Simulation summary

| formula | symmetry | system | theory | remark | result |
|---|---|---|---|---|---|
| one-electron reduction of aqueous [Cu(NH$_{3}$)$_{2}$(H$_{2}$O)$_{4}$]³⁺ to [Cu(NH$_{3}$)$_{2}$(H$_{2}$O)$_{4}$]²⁺ | - | - | ωB97M-V/SMD//B3LYP-D4 with no outer waters and a literature proton hydration energy | this method missed its lab check; the method's mean absolute error on like measurements is 0.49 V | E°_red (vs. SHE) 3.32 V |
| ($\bar{1}$11) surface of monoclinic HfO$_{2}$, originally clean, then Cl-substituted (O replaced by 2 Cl, 3.1 per nm²) | - | recoil ejection of HfCl from the surface, kick along the outward normal to the group HfCl as a whole with ligands that it shared with its neighbours, which has 4 Hf-O, 1 Hf-Cl and 1 Cl-Hf bonds to the surface and whose Hf lies 2.33 Å below the highest atom, 1.31 nm² cell at 0 K, one trajectory after a recoil of 25.31 eV, the departing fragment being the kicked atoms with any ligands that hung on them, less any that have broken away | r2SCAN molecular dynamics | - | magnetic moment within the departing fragment's atomic spheres at 101.2 fs 0.00 Bohr magnetons; magnetic moment within the departing fragment's atomic spheres at 127.43 fs 0.00 Bohr magnetons; magnetic moment within the departing fragment's atomic spheres at 155.63 fs 0.00 Bohr magnetons; magnetic moment within the departing fragment's atomic spheres at 195.96 fs 0.00 Bohr magnetons; magnetic moment within the departing fragment's atomic spheres at 235.58 fs 0.00 Bohr magnetons; magnetic moment within the departing fragment's atomic spheres at 284.21 fs 0.00 Bohr magnetons |
| Ge(100)-(2×1) with the dangling bond of each dimer atom saturated by H | - | band of the skeletal bend at N bonded to two C and Ge (mixed with the Ge-N stretch of N bonded to two C and Ge; skeletal bend at Ge bonded to three Ge and N; one mode per cell) at the reacting site after the step Ge-H* + SiMe3(NMe2) → Ge-NMe2* + SiHMe3, 1.3 nm² cell | PBEsol | not checked against measurements; the product may have lower forms | absolute IR intensity A per cell (E-field perpendicular to the surface) 1.6 km/mol |
| amorphous SiO2 with 4.1 F per nm² | - | etch step (*O)2SiF2 + Cl(g) → (*O)SiClF2 + *O• (Cl• breaking the Si-O back bond, from the Si side), at a site where one Si atom starts bonded to F at 1.56, F at 1.58, O at 1.60, O at 1.61 Å, 1.45 nm² cell | transition-state theory on HSE06-D3(BJ)//r2SCAN+rVV10 with a CCSD(T) cluster correction | this method missed its lab check on barriers; a lower path may exist; one patch of a glass that a learned potential made; one site of one small amorphous model; semilocal DFT tends to lower or remove radicals' barriers; the surface is metastable, as it has a lower form; without the halogen atom's spin-orbit coupling | log10 of the rate of passing over the activation barrier in s⁻¹ per available site, gas reactant at 1 Torr, 25 °C -30.2; log10 of the rate of passing over the activation barrier in s⁻¹ per available site, gas reactant at 1 Torr, 250 °C -15.3; log10 of the rate of passing over the activation barrier in s⁻¹ per available site, gas reactant at 1 Torr, 600 °C -7.3 |
| bare Mo(110) | - | C atom (bonded to 3 H and N) of intact adsorbed HNEtMe, coverage 0.89 per nm² | RPBE ΔSCF on r2SCAN+rVV10 geometries | not checked against measurements | core-level C 1s binding-energy shift (relative to C bonded to 3 H and N in gaseous HNEtMe, after adding the adsorbate-free surface's work function) -1.00 eV |
| rhombohedral YOF | R-3m | Pt on Y's site | r2SCAN with HSE06 band edges | spin-orbit coupling matters here, and is left out; less sure for a partly filled d or f shell; the carriers may be the host's own; a charge may not be stable; the host's gap may be too narrow | E(+2/+3) - E$_{VBM}$ 0.57 eV; E$_{CBM}$ - E(+2/+3) 6.07 eV |
| monoclinic Hf$_{0.5}$Zr$_{0.5}$O$_{2}$ (P21/c) alloyed with Ce at 12.5% of the metal sites | - | clamped to the polar phase's (001) plane at +2% biaxial strain, in its own lowest orientation, one quasi-random Hf14Zr14Ce4O64 cell | r2SCAN+rVV10 | not checked against measurements | energy referenced to the polar Pca21 film -43.9 meV per formula unit |
| gas-phase formation of Sc(OH)$_{3}$ and HCl from Sc(OH)$_{2}$Cl and H$_{2}$O by protonolysis | - | - | collision-limit rate theory on CCSD(T)//ωB97X-D3(BJ) | the same calculation in ωB97M-V missed its lab check on rates; no saddle was found, and the real rate may be far lower; a structure keeps a stray imaginary mode | log10 k$_{∞}$ at 100 °C (upper limit, k$_{∞}$ in cm³ molecule⁻¹ s⁻¹) -16.1; log10 k$_{∞}$ at 200 °C (upper limit, k$_{∞}$ in cm³ molecule⁻¹ s⁻¹) -14.7; log10 k$_{∞}$ at 300 °C (upper limit, k$_{∞}$ in cm³ molecule⁻¹ s⁻¹) -13.7; log10 k$_{∞}$ at 400 °C (upper limit, k$_{∞}$ in cm³ molecule⁻¹ s⁻¹) -13.0 |